1. Sc2Pt7RhIn6 (space group Pm): r²SCAN (remark: doubtful: the cell and its end members may not have kept one structure) ΔE_mix vs. R-3m ScRh4In3 and R-3m ScPt4In3 5.739 meV atom⁻¹